Compound & Symmetry & Case & Theory & Remark & Result \\
\hline
monoclinic Ga2O3 & - & Zn_Ga-Li_i complex, charge +2, spin 1, on the Ga site with 4 O at a mean 1.84 Å, about Cs symmetry, nucleus: Ga with 4 O at 1.82 to 1.86 Å, 3.25 Å from the atom with the most spin, mean of 2 alike & HSE06 & - & ⁶⁹Ga quadrupole coupling constant 18.3 MHz; nuclear quadrupole coupling asymmetry η 0.88; net unpaired spin inside the atomic Voronoi polyhedron -0.002 electrons; site-projected net spin of s character (PAW sphere) -0.001 electrons; integrated p spin density inside the atomic PAW sphere -0.002 electrons; d-orbital spin population in the atom's PAW sphere 0.001 electrons \\
ordered Hf0.5Zr0.5O2 & Pc, #7 & Ga_Hf-Si_Hf complex, polar orthorhombic phase, Hf and Zr in alternate (001) planes, charge 0, spin 1/2, about C1 symmetry, nucleus: Ga with 4 O at 1.89 to 1.96 Å, part of the defect, 2.89 Å from the atom with the most spin & PBEsol on HSE06 geometries & a lower, rearranged state exists & ⁶⁹Ga quadrupole coupling constant 22.5 MHz; net unpaired spin inside the atomic Voronoi polyhedron 0.000 electrons \\
wurtzite GaN & - & Mn_Ga-Si_Ga complex, charge 0, spin 5/2, about Cs symmetry, nucleus: Ga with 4 N at 1.91 to 1.96 Å, 3.18 Å from the atom with the most spin & HSE06 & - & ⁶⁹Ga quadrupole coupling constant -11.1 MHz; nuclear quadrupole coupling asymmetry η 0.30; net unpaired spin inside the atomic Voronoi polyhedron 0.009 electrons; site-projected net spin of s character (PAW sphere) 0.002 electrons; integrated p spin density inside the atomic PAW sphere 0.003 electrons; d-orbital spin population in the atom's PAW sphere 0.002 electrons \\
4H-SiC & - & Be_Si-Ga_Si complex, 4H polytype, charge 0, spin 1/2, on the hexagonal site of Si and the hexagonal site of Si, about C1 symmetry, nucleus: Ga with 4 C at 1.97 to 2.09 Å, part of the defect, 3.57 Å from the atom with the most spin & HSE06 & not fully relaxed; probably depends on the cell's size & ⁶⁹Ga quadrupole coupling constant 37.7 MHz; nuclear quadrupole coupling asymmetry η 0.56; net unpaired spin inside the atomic Voronoi polyhedron 0.002 electrons; site-projected net spin of s character (PAW sphere) -0.002 electrons; integrated p spin density inside the atomic PAW sphere 0.004 electrons; d-orbital spin population in the atom's PAW sphere 0.004 electrons \\